- Ir adatom on single-layer 1T-PtSe$_2$, no chemical reaction with the support: HSE06+D3(BJ)//r2SCAN+rVV10 (remark: the same calculation in r2SCAN+rVV10 missed its lab check; rests on an intact structure that is metastable against reacting with the surface) binding energy against the free atom (positive if bound) 2.56 eV
- a shorted capacitor of wurtzite Al0.67Sc0.33N (0001) between Pt(111) electrodes, 8 cation planes thick, ordered alloy with zigzag chains of the rarer cation, fcc Pt strained to fit the film, single domain, with 1 N added for each outermost cation at its top interface, polarized away from the top interface: PBEsol on r2SCAN+rVV10 geometries (remark: not checked against measurements; an interface reacted; includes any change in the interface's reconstruction) energy change from the stoichiometric interface (relative to N2 at 0 K, uncorrected) 1.32 eV per N added
- bare C54-TiSi2(001) versus amorphous SiO2 with 4.1 OH per nm², initial uptake of HfCl4 after the inhibitor butylphosphonic acid (100 Pa; a layer with a one-molecule gap in each cell wherever it stays), precursor at 10 Pa: transition-state theory on optB88-vdW//r2SCAN+rVV10 (no better than guessing on published processes) (remark: r2SCAN+rVV10 missed its lab check on sticking probabilities; first steps on ideal surfaces, not a film's selectivity; one patch of a glass that a learned potential made; the slab has a lower form; this approach missed its lab check on selectivity; uptake on SiO2 may be too high; uptake on TiSi2(001) is rough) log10 of the uptake rate on TiSi2(001) over that on SiO2 (150 °C) 0.0, log10 of the uptake rate on TiSi2(001) over that on SiO2 (250 °C) 0.0
- non-crystalline In-Ga oxide of metal composition In:Ga = 3:1, In atom (neighbours O at 2.02, 2.10, 2.16, 2.21 and 2.28 Å; nearest metal In at 2.97 Å; 4.62 Å from the defect) at an O vacancy (charge +1; the missing O was bonded to 2 In and 1 Ga; nearest metals Ga at 1.8 Å, In at 2.5 Å, In at 2.6 Å, Ga at 2.9 Å and In at 3.6 Å): r²SCAN (remark: a learned potential made the glass; it may ionize in a larger cell; this form is never the stable one in HSE06) net s spin on the atom (in its PAW sphere) 0.003 electrons, net p spin on the atom (in its PAW sphere) 0.000 electrons, net d spin on the atom (in its PAW sphere) 0.000 electrons